{"compound": "rhombohedral Ba3NiO4", "space_group": "R-3c", "system": "+2.4% uniaxial deformation along [11-20], cell otherwise fixed", "method": "MACE-MPA-0+D3(BJ) (machine-learned potential)", "strain energy Es [meV atom⁻¹]": 4.165, "uniaxial stress (tension positive) [GPa]": 2.805}
{"compound": "β-cristobalite silica", "space_group": "I-42d", "system": "(110) biaxial strain, ε = +4.5%", "method": "DFT (PBEsol)", "strain energy Es [meV atom⁻¹]": 15.44, "half-trace of the in-plane stress tensor (compression negative) [GPa]": 3.469}
{"compound": "rhombohedral ordered Mg0.6Zn0.4Se0.4Te0.6", "space_group": "R3m", "system": "(10-10) biaxial strain, ε = +3%", "method": "DFT (PBEsol)", "strain energy Es [meV atom⁻¹]": 11.40, "half-trace of the in-plane stress tensor (compression negative) [GPa]": 2.105}
{"compound": "tetragonal GeRu2SiY", "space_group": "I4mm", "system": "+3% equibiaxial strain in (001), other strain components zero", "method": "hybrid DFT (HSE06)", "strain energy Es [meV atom⁻¹]": 35.36, "half-trace of the in-plane stress tensor (compression negative) [GPa]": 10.52}
{"compound": "wurtzite InN", "space_group": "P63mc", "system": "+3% shear strain between [1-100] and [0001]", "method": "vdW-DF3-opt1", "strain energy Es [meV atom⁻¹]": 2.012, "tangential stress [GPa]": 1.391}
{"compound": "orthorhombic ordered SrAuAs0.75P0.25", "space_group": "Imm2", "system": "-1.5% equibiaxial strain in (001), other strain components zero", "method": "MACE-MPA-0 (machine-learned potential)", "strain energy Es [meV atom⁻¹]": 3.002, "half-trace of the in-plane stress tensor (compression negative) [GPa]": -1.244}
{"compound": "trigonal AgCl6IrK2", "space_group": "P-3m1", "system": "+0.5% axial strain in the [1-100] direction", "method": "DFT-LDA", "strain energy Es [meV atom⁻¹]": 0.033, "uniaxial stress (tension positive) [GPa]": 0.145}
{"compound": "monoclinic ordered AlSi0.25Ge0.75P", "space_group": "Cm", "system": "(001) biaxial strain, ε = +1%", "method": "DFT (r2SCAN)", "strain energy Es [meV atom⁻¹]": 2.430, "half-trace of the in-plane stress tensor (compression negative) [GPa]": 1.813}
{"compound": "tetragonal Ga2Se2Te", "space_group": "I4_1md", "system": "(100) biaxial strain, ε = +1.5%", "method": "DFT-LDA", "strain energy Es [meV atom⁻¹]": 2.191, "half-trace of the in-plane stress tensor (compression negative) [GPa]": 0.835}
{"compound": "Sr2Mg3O5", "space_group": "Immm", "system": "+0.8% uniaxial strain along [001]", "method": "DFT (PBEsol)", "strain energy Es [meV atom⁻¹]": 0.481, "uniaxial stress (tension positive) [GPa]": 1.492}
{"compound": "r-boron nitride", "system": "-1% axial strain in the [11-20] direction", "method": "r²SCAN+rVV10", "strain energy Es [meV atom⁻¹]": 2.568, "uniaxial stress (tension positive) [GPa]": -9.111}
{"compound": "tetragonal AlSc2Zn", "space_group": "P4/mmm", "system": "(110) biaxial strain, ε = +1%", "method": "PET-OMAD-S (machine-learned potential)", "strain energy Es [meV atom⁻¹]": 1.923, "half-trace of the in-plane stress tensor (compression negative) [GPa]": 1.657}
{"compound": "trigonal F6GaNb", "space_group": "P312", "system": "(0001) biaxial strain, ε = +0.8%", "method": "DFT (r2SCAN)", "remark": "doubtful: it relaxed to a cell whose proportions differ from the given one's by over 8%", "strain energy Es [meV atom⁻¹]": 0.058, "half-trace of the in-plane stress tensor (compression negative) [GPa]": 0.064}
{"compound": "tetragonal ordered CuIn0.5Al0.5Se2", "space_group": "I-4", "system": "(001) biaxial strain, ε = +0.75%", "method": "DFT (PBEsol)", "strain energy Es [meV atom⁻¹]": 0.555, "half-trace of the in-plane stress tensor (compression negative) [GPa]": 0.521}
{"compound": "LaCuO2", "space_group": "P63/mmc", "system": "-0.5% biaxial strain in the (0001) plane", "method": "PBEsol+D3(BJ)", "strain energy Es [meV atom⁻¹]": 0.575, "half-trace of the in-plane stress tensor (compression negative) [GPa]": -0.899}
{"compound": "orthorhombic Mg3SSe2", "space_group": "Immm", "system": "(001) biaxial strain, ε = +1%", "method": "SOGGA11", "strain energy Es [meV atom⁻¹]": 1.594, "half-trace of the in-plane stress tensor (compression negative) [GPa]": 1.407}
{"compound": "tetragonal AsMg4P2Rb", "space_group": "P4/mmm", "system": "+2.4% axial strain in the [100] direction", "method": "DFT-LDA", "strain energy Es [meV atom⁻¹]": 3.622, "uniaxial stress (tension positive) [GPa]": 2.057}
{"compound": "ZrNbSe4", "space_group": "I-4m2", "system": "-0.5% uniaxial strain along [001]", "method": "DFT (PBEsol)", "strain energy Es [meV atom⁻¹]": 0.113, "uniaxial stress (tension positive) [GPa]": -0.367}
{"compound": "YHBrI", "space_group": "P63mc", "system": "-2% uniaxial strain along [0001]", "method": "r²SCAN+D3(BJ)", "strain energy Es [meV atom⁻¹]": 0.975, "uniaxial stress (tension positive) [GPa]": -0.676}
{"compound": "monoclinic ordered ZnS0.25Se0.75", "space_group": "Cm", "system": "(001) biaxial strain, ε = -0.5%", "method": "DFT (PBEsol)", "strain energy Es [meV atom⁻¹]": 0.347, "half-trace of the in-plane stress tensor (compression negative) [GPa]": -0.517}
{"compound": "monoclinic ordered Ga0.5Al0.5BP2", "space_group": "Pm", "system": "-2.4% equibiaxial strain in (100), other strain components zero", "method": "DFT (PBEsol)", "strain energy Es [meV atom⁻¹]": 17.48, "half-trace of the in-plane stress tensor (compression negative) [GPa]": -7.810}
{"compound": "cubic GeMnRhTi", "space_group": "F-43m", "system": "(001) biaxial strain, ε = +0.8%", "method": "DFT (PBEsol)", "strain energy Es [meV atom⁻¹]": 1.823, "half-trace of the in-plane stress tensor (compression negative) [GPa]": 3.171}
{"compound": "monoclinic GaI4In2Na", "space_group": "P2/m", "system": "+1.5% uniaxial deformation along [001], cell otherwise fixed", "method": "DFT (PBEsol)", "strain energy Es [meV atom⁻¹]": 0.742, "uniaxial stress (tension positive) [GPa]": 0.431}
{"compound": "3R-tungsten diselenide", "system": "(0001) biaxial strain, ε = -0.5%", "method": "GFN1-xTB (tight binding)", "remark": "doubtful: it relaxed to a cell whose proportions differ from the given one's by over 8%", "strain energy Es [meV atom⁻¹]": 0.612, "half-trace of the in-plane stress tensor (compression negative) [GPa]": -1.041}